Task: estimate the one-shot HSE06 on r²SCAN+rVV10 orbitals and geometries result for an antipolar o-HfO2 (011) film (Pbca, freestanding, 8 cation layers thick) (Miller indices referred to a 10.0 × 5.2 × 5.0 Å cell, clean surface) (remark: not checked against measurements; the k-mesh can miss a band edge).
Answer: ionisation energy (mean of both faces) 7.45 eV, electron affinity (mean of both faces) 1.68 eV and calculated band gap (counting any surface states) 5.77 eV

Q: What does r²SCAN+rVV10 give for a free-standing (101) film of 8 cation layers cut from polar orthorhombic (Pca21) ZrO2 (polar axis c, at +1.5% biaxial strain, bare) (remark: the same calculation in HSE06 missed its lab check; it may have no barrier to the lower form; only metastable; the k-mesh can miss a band edge)?
A: The ionisation energy (from the bulk band edge, polarization's positive face) is 5.87 eV and the ionisation energy (from the bulk band edge, polarization's negative face) is 7.13 eV.

Q: What does HSE06 on r²SCAN+rVV10 geometries give for a free-standing (011) film of 3 cation layers cut from monoclinic (P21/c) Hf0.5Zr0.5O2 (Hf and Zr in alternate planes, bare) (remark: this method missed its lab check; the k-mesh can miss a band edge)?
A: The ionisation energy (from the bulk band edge, face with the higher vacuum level) is 7.91 eV and the ionisation energy (from the bulk band edge, face with the lower vacuum level) is 7.11 eV.